Calculations on CaCoPdGe$_2$ (I$\bar{4}$m2) with PBEsol yield a bulk modulus of 98 GPa.
Calculations on Au$_3$GaTe$_4$ (I$\bar{4}$2m) with PBEsol yield a bulk modulus of 61 GPa.
Calculations on Sr$_3$SnS (Pm$\bar{3}$m) with AM05 yield a bulk modulus of 33 GPa.
With MACE-MPA-0 (machine-learned potential), we obtain for AuAlGeSe$_4$ (I$\bar{4}$) (at the lattice parameters of AuAlSiSe$_4$) a bulk modulus of 41 GPa.
Calculations on FeCo3Pd (P-1) (P-1 order with 62% unlike pairs) with EAM (force field) yield a bulk modulus of 166 GPa.
Calculations on Sr$_3$Al$_3$Si$_2$SbO$_{14}$ (P321) with PBEsol yield a bulk modulus of 109 GPa.
Calculations on Hf$_4$Mn (I4/m) with MACE-MPA-0 (machine-learned potential) yield a bulk modulus of 123 GPa.
With PET-OMat-S (machine-learned potential), we obtain for Co2CuNi2Al5 (Amm2) a bulk modulus of 155 GPa.
With rev-vdW-DF2, we obtain for 1T-PdS2 (P-3m1) a bulk modulus of 66 GPa.
Calculations on MoMnFeAl (F$\bar{4}$3m) with vdW-DF-C09 yield a bulk modulus of 255 GPa.
With PET-OMAD-S (machine-learned potential), we obtain for ordered Mg$_{0.25}$Zn$_{0.5}$Hg$_{0.25}$Se (Aem2) a bulk modulus of 54 GPa.
Calculations on Li3ScAs2 (P-3m1) with HSE06 yield a bulk modulus of 62 GPa.
Calculations on Ba$_2$GeTe$_3$ (P$\bar{3}$m1) (at the lattice parameters of Ba$_2$SnTe$_3$) with PBEsol yield a bulk modulus of 29 GPa.
With PBEsol, we obtain for LaHg$_2$Cd (Fm$\bar{3}$m) (at the lattice parameters of LaHg$_2$Tl) a bulk modulus of 51 GPa.
With SevenNet-0 (machine-learned potential), we obtain for CePt$_2$Al$_2$ (P4/nmm) a bulk modulus of 116 GPa.
Calculations on TiCoGe (P$\bar{6}$2m) with MACE-MPA-0 (machine-learned potential) yield a bulk modulus of 181 GPa.
Calculations on Ni$_2$Cu$_5$ (R$\bar{3}$m) with EAM (force field) yield a bulk modulus of 139 GPa.
With MACE-MPA-0 (machine-learned potential), we obtain for Pd$_2$AgCu$_3$ (Fddd) a bulk modulus of 131 GPa.
Calculations on ordered SnS$_{0.2}$Se$_{0.8}$ (I4/m) with PET-OMat-S (machine-learned potential) yield a bulk modulus of 49 GPa.
With r2SCAN, we obtain for CoAg$_2$Sn$_4$ (C2/m) a bulk modulus of 79 GPa.
With rev-vdW-DF2, we obtain for TiSe$_2$ (titanium diselenide) (R$\bar{3}$m) a bulk modulus of 34 GPa.
With PET-OMat-S (machine-learned potential), we obtain for Fe$_{10}$MnCo (P$\bar{1}$) a bulk modulus of 154 GPa.
With PBEsol, we obtain for RbLiCrO$_4$ (P6$_3$) a bulk modulus of 30 GPa.
With PET-OMat-S (machine-learned potential), we obtain for ZrNi$_7$ (P$\bar{6}$m2) (at the lattice parameters of NbNi$_7$) a bulk modulus of 206 GPa.
Calculations on SrPd$_5$Ge$_2$ (Immm) with PET-OMat-S (machine-learned potential) yield a bulk modulus of 99 GPa.
With PET-MAD-S 1.6 (machine-learned potential), we obtain for BaScGeF (P4/nmm) a bulk modulus of 46 GPa.
Calculations on RhNiCu$_2$Al$_4$ (Imm2) with SevenNet-l3i5 (machine-learned potential) (remark: doubtful: it relaxed to a cell whose proportions differ from the given one's by over 8%) yield a bulk modulus of 137 GPa.
With PBEsol, we obtain for Pd$_7$Sn$_3$ (C2/m) a bulk modulus of 163 GPa.
Calculations on V$_7$Cu (Im$\bar{3}$m) with r2SCAN yield a bulk modulus of 191 GPa.
With r2SCAN, we obtain for TiTaRh5Pt (Pmm2) (on the lattice of TiTaCo5Pt) a bulk modulus of 578 GPa.
With PBEsol, we obtain for AgCdPS$_4$ (I$\bar{4}$) a bulk modulus of 35 GPa.
Calculations on In$_3$PAs$_2$ (P$\bar{3}$m1) with PET-OMat-S (machine-learned potential) yield a bulk modulus of 57 GPa.